Calculations on Ge at the Σ5 symmetric tilt grain boundary on the (310) plane with [001] tilt axis in fcc Rh (substituting for Rh 1.8 Å from the boundary plane, one solute atom per 0.91 nm²) with r2SCAN (remark: this method missed its lab check) yield a dopant or impurity segregation energy, bulk Rh substitutional site as zero (negative if trapped) of -0.60 eV.